formula; space group; system; theory; remark; result
YMn₂Ga₂C; P4/mmm; -2% [100] uniaxial strain; MACE-MPA-0 (machine-learned potential); -; lowest zone-centre optic mode frequency (negative when imaginary) -53.60 1/cm
ordered Ga₀.₇₅Al₀.₂₅Sb₀.₇₅As₀.₂₅; Pm; -; DFT-PBEsol; -; computed band-gap energy 0.00 eV
YLu₃Zr₂P₆; Amm2; +0.75% (010) biaxial strain; DFT-PBEsol; -; "average DOS within approximately ±0.4 eV of the Fermi level 0.267 states/eV per atom; energy difference ΔE with respect to the unstrained lattice 2.047 meV atom⁻¹; average in-plane stress (σxx + σyy)/2 (tensile > 0) 2.163 GPa"
ordered Cs₀.₅Na₀.₅MgSb; P3̄m1; -; DFT (r2SCAN); -; directional harmonic mean hole mass ⟨1/mh*⟩⁻¹ 0.737 m0
ZrSnS₂Se₂; Pm; pressurized to 6 GPa; HSE06+D3(BJ); -; computed band-gap energy 0.00 eV
HgInSbSe; R3m; -; DFT-PBEsol; -; B0 44 GPa
Lu₂NiZn; Amm2; -; SevenNet-l3i5 (machine-learned potential); -; heat of formation -0.40 eV per atom
LaCuGa₂Al₄; P4/mmm; -; DFT-PBEsol; -; "average DOS within approximately ±0.2 eV of the Fermi level 0.263 states/eV per atom; Voigt–Reuss–Hill shear modulus 49.94 GPa; E_VRH 126.0 GPa; C11 127.2 GPa; C12 65.90 GPa; C13 62.17 GPa"
YPdMgGe₂; I4̄m2; -; DFT-PBEsol; without LO-TO splitting; highest phonon wavenumber at q = 0 (without LO–TO splitting) 309 1/cm
PF₅; P6₃/mmc; pressurized to 1 GPa; r²SCAN+D3(BJ); -; lowest zone-centre optic mode frequency (negative when imaginary) 47.60 1/cm
ordered Cd₀.₆Zn₀.₂Hg₀.₂Se₀.₆Te₀.₄; Cm; -; r²SCAN+D4; doubtful: it includes the strain energy of another functional's geometry; heat of formation -0.57 eV per atom
Cs3F2Cl; P-3m1; -; DFT-PBEsol; -; "C33 30.81 GPa; C44 13.08 GPa; Poisson's ratio (Voigt–Reuss–Hill average) 0.314; longitudinal sound velocity vl (polycrystalline) 2.760 km s⁻¹; vt (polycrystal) 1.439 km s⁻¹; θD from the mean sound velocity 153.4 K"
LaPtAs; I4₁md; -; DFT-PBEsol; -; "average DOS within approximately ±0.2 eV of the Fermi level 0.486 states/eV per atom; Voigt–Reuss–Hill shear modulus 41.13 GPa; E_VRH 110.6 GPa; C11 164.6 GPa; C12 85.61 GPa; C13 89.24 GPa"
Sr₆Ca₂N₄Se; R3m; -0.8% (0001) biaxial strain; DFT-PBEsol; -; atomic volume 25.7 Å3/atom
Sr₂CN₂BrI; Cm; -; DFT (r2SCAN); -; heat of formation -1.59 eV per atom
NiRh₂; I4/mmm; -; PET-OMat-S (machine-learned potential); -; "C44 155.0 GPa; Poisson's ratio (Voigt–Reuss–Hill average) 0.281; longitudinal sound velocity vl (polycrystalline) 5.768 km s⁻¹; vt (polycrystal) 3.181 km s⁻¹; θD from the mean sound velocity 448.5 K"
Fr2K6Te3Se; Fmm2; -; DFT-PBEsol; -; "vt (polycrystal) 1.033 km s⁻¹; θD from the mean sound velocity 96.54 K"
ordered NiGeS₀.₅Te₁.₅; R3m; -; r²SCAN+rVV10; -; atomic volume 21.9 Å3/atom
TiGeS₂Se₂; C2/m; cell parameters taken from SiGeS₂Se₂; DFT (LDA); -; average DOS within approximately ±0.2 eV of the Fermi level 0.255 states/eV per atom
PtNi₃; R3̄m; -; MEAM (force field); -; lowest zone-centre optic mode frequency (negative when imaginary) 85.18 1/cm
Nb₂Mo₃; R3̄m; pressurized to 6 GPa; HSEsol; -; computed band-gap energy 0.00 eV
InSbS₄; P2/m; -0.5% [010] uniaxial strain; rVV10; -; atomic volume 23.4 Å3/atom
CoNi₈; I4/mmm; -; PET-OMat-S (machine-learned potential); -; heat of formation -0.01 eV per atom
MnCoRuSn; Pmmm; -; DFT (r2SCAN); -; atomic volume 14.4 Å3/atom
LaSr₄; R3̄m; -; r²SCAN+SOC; -; atomic volume 50.4 Å3/atom
Cd3Hg2SeTe4; R3m; -; DFT-PBEsol; -; atomic volume 33.1 Å3/atom
Rb₂LiRhBr₆; P3̄m1; +3% axial strain along [112̄0] at fixed cross-section; hybrid DFT (HSE06); -; computed smallest valence-to-conduction band gap at the same k-point 2.861 eV
Sr₄AsBiO; I4mm; -; MACE-MPA-0+D3(BJ) (machine-learned potential); without LO-TO splitting; highest phonon wavenumber at q = 0 (without LO–TO splitting) 297 1/cm
ordered Ba₀.₅Sr₀.₅HfO₃; R3; pressurized to 2.5 GPa; CHGNet 0.3.0 (machine-learned potential); -; atomic volume 15.3 Å3/atom
KVOBr₃Cl; P1; +0.75% (001) biaxial strain; hybrid DFT (HSE06); -; computed smallest valence-to-conduction band gap at the same k-point 2.061 eV
K₂RuBr₆; Fm3̄m; -; OFR2; -; atomic volume 28.9 Å3/atom
MgGeZn₂O₄; Pmm2; -; DFT-PBEsol; -; atomic volume 13.4 Å3/atom